Computed values

compound  system  theory  remark  result
H interstitial near the o-HfO2(100)/a-SiO2 interface  6.1 Å from interface 2 on the orthorhombic HfO2 side, q = +1: bonded to 1 O, q = -1: bonded to 2 Hf  HSE06  one site in one model; the H stays a proton, with its electrons on the stack's own atoms; its depth differs with its charge; this method missed its lab check  effective Hubbard correlation energy U of the defect at charge 0 -3.20 eV
O-vacancy defect near the interface between HfO2 and GaAs(110)  IF 1, upper (110) GaAs face against HfO2, depth 0.0 Å in GaAs, NN: 1 Ga, 1 Hf  r²SCAN  one site in one model; the same calculation in HSE06 missed its lab check  effective Hubbard correlation energy U of the defect at charge +1 -0.09 eV; effective Hubbard correlation energy U of the defect at charge 0 1.26 eV; effective Hubbard correlation energy U of the defect at charge -1 0.06 eV
O vacancy near the interface of nitrided SiO2 on 4H-SiC(11-20)  2-coordinated site (all Si) in amorphous SiO2, 3.4 Å away from interface 1  r²SCAN  one site in one model; the same calculation in HSE06 missed its lab check  effective Hubbard correlation energy U of the defect at charge +1 -0.89 eV
interstitial H near the interface of SiO2 on GaN(1-100)  3.3 Å into the amorphous SiO2 from interface 1, bonded to 1 O at charge +1, bonded to 1 Si at charge -1  HISS  one site in one model; its depth differs with its charge; the same calculation in HSE06 missed its lab check  effective Hubbard correlation energy U of the defect at charge 0 -3.07 eV
O vacancy near an interface of the ZrO2/SiO2/Si(001) stack  d = 1.7 Å into a-SiO2 from the second SiO2–ZrO2 interface (#3), 2 Si nearest neighbours  TASK  one site in one model; includes a wider rearrangement of the stack; not converged with the cell's size; the same calculation in HSE06 missed its lab check  effective Hubbard correlation energy U of the defect at charge +1 -2.58 eV
interstitial O near the interface of amorphous Al2O3 on bixbyite In2O3(001)  2.7 Å into the amorphous Al2O3 from interface 2, bonded to 1 Al + 1 In + 1 O at charge +2, bonded to 3 Al at charge -2  HISS  one site in one model; not converged with the cell's size; its depth differs with its charge; the same calculation in HSE06 missed its lab check  effective Hubbard correlation energy U of the defect at charge +1 -0.47 eV
Sb_Si close to the Si4O5N2–Si(001) interface  at a depth of 1.2 Å in amorphous Si4O5N2 from interface 2, with 1 N and 3 O nearest neighbors  HSE06  one site in one model; not converged with the cell's size; this method missed its lab check  effective Hubbard correlation energy U of the defect at charge 0 0.17 eV
near-interface O vacancy in GeO2/Ge(001)  2-coordinated site (all Ge) in amorphous GeO2, 0.4 Å away from interface 1  HSE06  one site in one model; this method missed its lab check  effective Hubbard correlation energy U of the defect at charge 0 1.43 eV; effective Hubbard correlation energy U of the defect at charge -1 -0.45 eV
Al vacancy near the interface of SiO2 on the polar faces of Al0.25Ga0.75N  0.6 Å into the Al0.25Ga0.75N from interface 1, the metal face, (0001), of Al0.25Ga0.75N against SiO2, at a site bonded to 3 N + 1 O  HSE06  one site in one model; the defect moves or rebonds away from this site; includes a wider rearrangement of the stack; not converged with the cell's size; this method missed its lab check  effective Hubbard correlation energy U of the defect at charge +3 1.21 eV
As on Ga's site near the interface of Al2O3 on As-terminated GaAs(001)  5.2 Å into the GaAs from interface 2, the lower As-terminated (001) face of GaAs against Al2O3, at a site bonded to 4 As  TASK  one site in one model; the same calculation in HSE06 missed its lab check  effective Hubbard correlation energy U of the defect at charge +1 0.35 eV
oxygen interstitial near the heterointerface of an amorphous HfO2 film on amorphous Al2O3  5.8 Å deep in the a-HfO2 layer measured from interface 1, with bonds to 3 Hf and 1 O when charged +2, and to 4 Hf when charged -2  r²SCAN  one site in one model; includes a wider rearrangement of the stack; the defect moves or rebonds away from this site; not converged with the cell's size; its depth differs with its charge; the same calculation in HSE06 missed its lab check  effective Hubbard correlation energy U of the defect at charge 0 0.47 eV; effective Hubbard correlation energy U of the defect at charge -1 -0.35 eV
O interstitial near the o-Hf0.5Zr0.5O2(100)/a-SiO2 interface  0.4 Å into the orthorhombic Hf0.5Zr0.5O2 from interface 2, bonded to 1 Hf + 1 Si + 1 Zr at charge +2, bonded to 1 Hf + 1 Si + 1 Zr at charge -2  HSE06  one site in one model; the defect moves or rebonds away from this site; this method missed its lab check  effective Hubbard correlation energy U of the defect at charge 0 1.89 eV; effective Hubbard correlation energy U of the defect at charge -1 -1.89 eV
interstitial hydrogen close to the interface of a HfO2/SiO2 bilayer on (001)-oriented Si0.75Ge0.25 biaxially strained to the Si lattice constant  1.3 Å from the upper (001) face of Si0.75Ge0.25, interface 1, into amorphous SiO2, bonded to 1 Si (charge +1) or 1 Si (charge -1)  HSE06  one site in one model; its rebonding leaves an atom further out short of a bond; not converged with the cell's size; this method missed its lab check  effective Hubbard correlation energy U of the defect at charge 0 -0.31 eV
an As vacancy near the interface of Al2O3 on As-terminated In0.5Ga0.5As(001)  1.1 Å into the In0.5Ga0.5As from interface 1, the upper As-terminated (001) face of In0.5Ga0.5As against Al2O3, at a site bonded to 1 Al + 1 Ga + 1 In  r²SCAN  one site in one model; not converged with the cell's size; the same calculation in HSE06 missed its lab check  effective Hubbard correlation energy U of the defect at charge +2 -0.66 eV
interstitial hydrogen near the interface between HfSiO4 and Si(001)  0.2 Å into the amorphous HfSiO4 from interface 1, the upper (001) face of Si against HfSiO4, bonded to 1 Hf + 1 Si at charge +1, bonded to 1 Si at charge -1  TASK  one site in one model; includes a wider rearrangement of the stack; its rebonding leaves an atom further out short of a bond; not converged with the cell's size; the same calculation in HSE06 missed its lab check  effective Hubbard correlation energy U of the defect at charge 0 -1.49 eV
near-interface Si vacancy in Al2O3/Si(001)  8.6 Å into the Si from interface 2, the lower (001) face of Si against Al2O3, at a site bonded to 4 Si  r²SCAN  one site in one model; a nearby site is lower; a lower state of another sort isn't counted; not converged with the cell's size; a broken-symmetry spin state; the same calculation in HSE06 missed its lab check  effective Hubbard correlation energy U of the defect at charge -1 0.36 eV
interstitial H near the β-Ga2O3(-201)/a-Al2O3 interface  0.2 Å into the β-Ga2O3 from interface 1, bonded to 1 O at charge +1, bonded to 3 Al at charge -1  TASK  one site in one model; includes a wider rearrangement of the stack; not converged with the cell's size; the same calculation in HSE06 missed its lab check  effective Hubbard correlation energy U of the defect at charge 0 -3.55 eV
oxygen interstitial near the heterointerface of an amorphous HfO2 film on amorphous InGaZnO4  5.9 Å inside amorphous InGaZnO4 from interface 2, coordinated by 1 In, 1 O and 1 Zn in the 0 charge state and by 1 Ga, 1 In and 1 Zn in the -2 state  TASK  one site in one model; its depth differs with its charge; the same calculation in HSE06 missed its lab check  effective Hubbard correlation energy U of the defect at charge -1 -0.55 eV
a Ge vacancy near the interface of SiO2 on relaxed Si0.25Ge0.75(001)  6.1 Å into the Si0.25Ge0.75 from interface 2, at a site bonded to 3 Ge + 1 Si  TASK  one site in one model; a nearby site is lower; a lower state of another sort isn't counted; the same calculation in HSE06 missed its lab check  effective Hubbard correlation energy U of the defect at charge -1 0.43 eV; effective Hubbard correlation energy U of the defect at charge -2 0.34 eV; effective Hubbard correlation energy U of the defect at charge -3 0.26 eV
V_Si near the interface of SiO2 on strain-relaxed Si0.5Ge0.5(001)  4.9 angstroms inside the Si0.5Ge0.5 from interface 2, at a site with 2 Ge and 2 Si bonds  r²SCAN  one site in one model; a nearby site is lower; a lower state of another sort isn't counted; not converged with the cell's size; the same calculation in HSE06 missed its lab check  effective Hubbard correlation energy U of the defect at charge 0 0.64 eV
oxygen interstitial near the heterointerface of an amorphous HfO2 film on amorphous InGaZn4O7  distance to interface 2 = 4.0 Å, in a-InGaZn4O7, CN(O) = 1 at q = +2, CN(Zn) = 4 at q = -2  HISS  one site in one model; not converged with the cell's size; the same calculation in HSE06 missed its lab check  effective Hubbard correlation energy U of the defect at charge +1 0.14 eV; effective Hubbard correlation energy U of the defect at charge 0 1.11 eV
interstitial H near the HfO2/In-terminated InAs(001) interface  1.3 Å into the InAs from interface 1, the upper cation-terminated (001) face of InAs against HfO2, bonded to 1 O at charge +1, bonded to 1 O at charge -1  HISS  one site in one model; the H stays a proton, with its electrons on the stack's own atoms; its depth differs with its charge; the same calculation in HSE06 missed its lab check  effective Hubbard correlation energy U of the defect at charge 0 -3.05 eV
interstitial O near the interface of amorphous Al2O3 on amorphous SiO2  0.3 Å into the amorphous SiO2 from interface 2, bonded to 1 Al + 1 O + 1 Si at charge 0, bonded to 3 Al at charge -2  HISS  one site in one model; its depth differs with its charge; the same calculation in HSE06 missed its lab check  effective Hubbard correlation energy U of the defect at charge -1 -0.85 eV